First-principles data

Calculations on the reaction Mo(cht)(CO)3 → Mo(cht)(CO)2* + CO (Mo(cht)(CO)3 = tricarbonyl(cycloheptatriene)molybdenum) at a full inhibitor layer of bis(dimethylamino)dimethylsilane (bound by SiMe2(NMe2)2 + H* → SiC4H12N* + C2H7N; 2.1 per nm²), less one molecule per cell, on amorphous SiO$_2$ with 4.1 OH/nm² (1.45 nm² cell) with rev-vdW-DF2//r2SCAN+rVV10 (remark: not checked against measurements; a lower path may exist; an unconfirmed saddle; one patch of a glass that a learned potential made; the reference layer relaxed to a lower form; the slab has a lower form) yield an E$_{TS}$ − E(separated reactants) of 1.18 eV, an activation barrier from the adsorbed state of 1.90 eV and a transition-state destabilization by the inhibitor (positive if raised), inhibited minus uninhibited surface at their respective best sites of 0.35 eV.

With r2SCAN+rVV10, we obtain for bilayer HfSe$_2$ in antiparallel alignment as it slides from the AbC AcB to the AbC BaC configuration (sites lettered from the bottom, anions in capitals) (remark: not checked against measurements) a 2D elastic tensor component C$_{11}$ of one layer of 78.9 N/m and a 2D elastic tensor component C$_{12}$ of one layer of 14.5 N/m.

With LAK on r2SCAN geometries, we obtain for an O atom (bonded to 1 In and 3 Zn; 3.90 Å from the defect) at interstitial H (charge -1; as a hydroxyl; nearest metals Zn at 2.4 Å, Zn at 2.5 Å, Ga at 2.5 Å, Ga at 2.8 Å and In at 3.2 Å) in amorphous mixed oxide of indium, gallium and zinc in the atomic proportions 1:1:4 (remark: such values missed their lab check; a learned potential made the glass; it may ionize in a larger cell; metals trap two of the electrons, and in HSE06 such forms are almost never as stable as charge +1; includes a lasting rearrangement of the glass) a ¹⁷O NMR quadrupolar coupling parameter C_Q of -3.05 MHz.

With DD-r2SCAN, we obtain for interstitial F in zinc-blende SiGe (F-43m) (an ordered alloy, net spin 0 μB at charge +1 and 1 μB at charge 0) (remark: the same atoms are lower as another defect; one charge is never the lowest (negative U); such values missed their lab check) a Franck–Condon relaxation energy in charge state +1 after a vertical transition from charge state 0 of 0.31 eV, a Huang–Rhys factor for lattice relaxation after the charge-state change 0 → +1, evaluated in charge state +1 of 15, an effective phonon frequency ħΩ for charge state +1 in the +1/0 configuration coordinate diagram of 21 meV, a Franck–Condon relaxation energy in charge state 0 after a vertical transition from charge state +1 of 0.20 eV, a Huang–Rhys factor for lattice relaxation after the charge-state change +1 → 0, evaluated in charge state 0 of 12 and an effective phonon frequency ħΩ for charge state 0 in the +1/0 configuration coordinate diagram of 16 meV.

With optB88-vdW//r2SCAN+rVV10, we obtain for the reaction aniline → C6H6N* + H* (by C-H scission, on the surface's metal atoms) on Ru(0001), with a quarter layer of O in hcp hollows (2×2) (1.01 nm² cell) (remark: not checked against measurements) a ΔE, separated reactants → adsorbed products, annealed surface of -0.97 eV.

Calculations on a free-standing (111) slab, 0.71 nm thick, of Al$_3$Sc (Pm-3m, cubic) (3 atomic layers, with 3.5 O atoms/nm² adsorbed in an ordered layer on the top face, 300 K, current along [10-1]) with r2SCAN (remark: not checked against measurements) yield a Sharvin conductance per unit width of 3.06 G₀/nm, a Sharvin conductance per unit area of 0.335 ×10¹⁵ S/m², an area-normalized ballistic conductance relative to bulk of 0.586 and an electrical conductivity normalized to the bulk value for the same constant relaxation time of 0.253.

With LDA, we obtain for Al-doped antipolar orthorhombic Pbca Hf$_{0.5}$Zr$_{0.5}$O$_2$ with 6.25% Al on the cation sites and 1.56% charge-compensating O vacancies on the O sites (clamped to the polar phase's (111) plane at -1% biaxial strain, in its own lowest orientation, one quasi-random Hf15Zr15Al2O63 cell) (remark: not checked against measurements) a short lattice constant of the pseudocubic cell of 4.932 angstrom, an intermediate pseudocubic lattice parameter of 4.989 angstrom and a longest pseudocubic axis of 5.149 angstrom.

Calculations on $\mathrm{H_{i}}$ diffusion in cubic diamond (C) (path: the lowest for long-range travel, charge +1) with PBEsol yield a migration energy of 0.06 eV.

With PBE0-D3(BJ), we obtain for gaseous MoO2(acac)2 (acac: acetylacetonato) a shortest Mo-O bond in the coordination sphere of the central atom of 1.675 angstrom, a max. Mo-O bond length (central atom to ligand) of 2.218 angstrom, an IAO partial charge of the central Mo atom of 1.81 e and a Bader charge of the central Mo atom of 2.79 e.

With harmonic transition-state theory on r2SCAN+rVV10//rev-vdW-DF2, we obtain for chlorine transfer from adsorbed SiBr$_2$Cl to the Si-terminated TiSi(210) surface (b < c < a setting) to form adsorbed SiBr$_2$ (remark: the same calculation in rev-vdW-DF2 missed its lab check on barriers) a base-10 logarithm of the forward reaction rate constant in s⁻¹ at 200 °C of 10.1, a base-10 logarithm of the forward reaction rate constant in s⁻¹ at 300 °C of 10.6, a base-10 logarithm of the forward reaction rate constant in s⁻¹ at 400 °C of 10.9 and a log10 of the reverse reaction rate per site in s⁻¹ at unit coverages and 300 °C of 9.4.

With r2SCAN, we obtain for Ba substituting for Zr in monoclinic ZrO$_2$ a Q$_{Bader}$(Ba), q = +2 of 1.58 e, a Q$_{Bader}$(Ba), q = +1 of 1.57 e and a Q$_{Bader}$(Ba), q = -2 of 1.52 e.

With PBEsol on r2SCAN geometries, we obtain for Ni diffusing by the vacancy mechanism in TiC (Fm-3m, cubic) (on C's site, paired with a vacancy of C) (remark: not checked against measurements; activation energies built on it missed their lab check) a 3D migration barrier of 2.23 eV and a highest transition-state energy among the impurity hops, referenced to the ground-state impurity–vacancy complex of 0.33 eV.